Simulation summary

compound & symmetry & case & theory & remark & result \\
\hline
ThFe2Ge2 & I4/mmm & (101) surface, 3.8 Å film & hybrid DFT (HSE06) & doubtful: it includes the strain energy of another functional's geometry & E_surf 0.71 J/m^2 \\
La3Sn4Bi & I4/mcm & neutral Sn-on-Bi antisite, 32-atom cell, from the pure elements & DFT (r2SCAN) & - & E_f 0.36 eV \\
CrMn2Si & Fm-3m & (110) surface, 3.9 Å film & DFT (PBEsol) & doubtful & average DOS within approximately ±0.2 eV of the Fermi level 0.834 states/eV per atom; spin polarization near the Fermi level -8.32 %; largest atomic spin magnetic moment 1.756 μ_B \\
Pb3Te2Br2 & P-1 & - & hybrid DFT (HSE06) & - & calculated band gap E_g 1.64 eV \\